Computed values

PbSnSSe in R3m, (11-20) surface, 8.5 Å film by r2SCAN -> ionization energy 4.69 eV
Pa$_2$SO$_3$ in Pn-3m, No. 224 by PBEsol -> volume 15.4 Å³/atom
LaPt$_2$Si$_2$ in P4/nmm, No. 129, (110) slab, 8.5 Å thick film by PET-MAD-S 1.6 (machine-learned potential) -> surface energy 1.27 J/m2
Rb$_2$SnO$_2$ in P2$_1$2$_1$2$_1$, No. 19 by r2SCAN -> calculated widest gap near the Fermi level 2.541 eV, calculated gap between filled and empty levels 2.541 eV